gas-phase negative ion formation via e⁻ + SbFBr → SbF + Br⁻ by B2GP-PLYP-D3(BJ)//ωB97X-D3(BJ) (remark: not checked against measurements) => 0 K thermochemical limit for the reaction -0.47 eV
FeF2(CO)4 → FeF2(CO)3 + CO (gas phase) by B2GP-PLYP-D3(BJ)//ωB97X-D3(BJ) (remark: not checked against measurements; a ground state's spin is unsure) => bond dissociation energy at 0 K 0.05 eV
polar orthorhombic ZrO2 with Te substituting for 3.12% of the cations, cell and ions relaxed to zero stress, single Zr31TeO64 SQS cell by GGA-PBEsol => ⟨ε^S⟩, static relative permittivity 27.1, static relative permittivity εr along the long axis a at constant strain 24.0, static dielectric constant along b at fixed strain 29.8, εcc(0) at fixed strain, c being the polar axis 27.5
Si(111) with one F bonded to every outermost Si atom, etch step (*Si)3Si• + IF5(g) → (*Si)3SiF + IF4(g) (the dangling bond taking F from IF5), 1.15 nm² slab cell by r2SCAN+rVV10 => d_Si-F (new bond, product) 1.60 angstrom
C + Si system (two neutral atoms in free space), lowest state found, impact parameter b = 0, vs. Ecm by scalar-relativistic ωB97M-V (remark: not checked against measurements) => apsis of the collision at 1000 eV 0.2885 angstrom, apsis of the collision at 3000 eV 0.1603 angstrom
clean copper (111) surface, reaction Mo(NtBu)2(NMe2)2 → C12H29MoN4* + H* (by C-H scission; Mo(NtBu)2(NMe2)2 = bis(tert-butylimido)bis(dimethylamido)molybdenum), in-plane cell area 1.48 nm² by optB88-vdW//r2SCAN+rVV10 (remark: r2SCAN+rVV10 missed its lab check on barriers) => energy barrier with respect to the adsorbed state 1.10 eV, apparent barrier (transition state vs. separated reactants) -0.33 eV
protonolysis channel of the gas-phase MoF6 + CH3CH(CH3)OH reaction leading to Mo(CH3CH(CH3)O)F5 + HF by transition-state theory with Eckart tunneling on ωB97M-V//ωB97X-D3(BJ) (remark: this method missed its lab check on rates) => base-10 logarithm of the limiting high-pressure rate constant k∞ in cm³ molecule⁻¹ s⁻¹ at 100 °C -20.9, base-10 logarithm of the limiting high-pressure rate constant k∞ in cm³ molecule⁻¹ s⁻¹ at 200 °C -19.7, base-10 logarithm of the limiting high-pressure rate constant k∞ in cm³ molecule⁻¹ s⁻¹ at 300 °C -19.0, base-10 logarithm of the limiting high-pressure rate constant k∞ in cm³ molecule⁻¹ s⁻¹ at 400 °C -18.4
an isolated pair of neutral P and Ar atoms, lowest electronic state found, relative to the separate atoms by scalar-relativistic CCSD(T) (remark: not checked against measurements) => interatomic potential at 0.45 Å 904.1 eV, interatomic potential at 0.5 Å 674.4 eV, interatomic potential at 0.6 Å 405.0 eV, interatomic potential at 0.7 Å 264.2 eV, interatomic potential at 0.8 Å 181.6 eV, interatomic potential at 0.9 Å 125.0 eV